Simulation summary

r2SCAN+rVV10 run on Rb2Te2 (Pbam) finished: hole mass (along c) = 0.34 m_e, hole mass (along b) = 1.2 m_e, hole mass (along a) = 1.5 m_e
r2SCAN run on K3PaF8 (I4/mmm) finished: hole mass (in the ab plane) = 10 m_e, hole mass (along c) = 40 m_e
r2SCAN+U run on CoPO4 (cobalt(III) phosphate) (I-4) finished: hole mass (in the ab plane) = 5.9 m_e, hole mass (along c) = 2.7 m_e
r2SCAN run on Li2RuO3 (lithium ruthenate) (C2/c) finished: hole mass (along b) = 0.67 m_e, hole mass (along a) = 1.1 m_e, hole mass (normal to the ab plane) = 50 m_e
r2SCAN run on Li2CuHfO4 (I-4m2) finished: hole mass (in the ab plane) = 3.7 m_e, hole mass (along c) = 4.3 m_e
r2SCAN+rVV10 run on Cs3Rb2NaAs2 (P3m1) finished: hole mass (in the ab plane) = 2.6 m_e, hole mass (along c) = 7.2 m_e
r2SCAN+U+rVV10 run on InCrF4 (C2/m) finished: hole mass (along b) = 0.27 m_e, hole mass (at 3° from c) = 0.84 m_e, hole mass (at 3° from the normal to the bc plane) = 14 m_e
r2SCAN run on MoO3 (molybdic anhydride) (P63/m) finished: hole mass (in the ab plane) = 7.4 m_e, hole mass (along c) = 17 m_e
r2SCAN run on SmDy3S6 (P21/m) finished: hole mass (at 2° from [10−1]) = 0.35 m_e, hole mass (along b) = 1.5 m_e, hole mass (at 3° from [101]) = 2.0 m_e
r2SCAN+U run on BaNi3FeO8 (C2/m) finished: hole mass (along a) = 1.3 m_e, hole mass (along b) = 7.1 m_e
r2SCAN+rVV10 run on Tl2ZnCl4 (thallium tetrachlorozincate) (P21/m) finished: hole mass (at 9° from the normal to the bc plane) = 1.1 m_e, hole mass (at 9° from c) = 2.3 m_e, hole mass (along b) = 4.3 m_e
r2SCAN+rVV10 run on Li2InSbBr6 (R-3) finished: hole mass (in the ab plane) = 0.46 m_e, hole mass (along c) = 0.43 m_e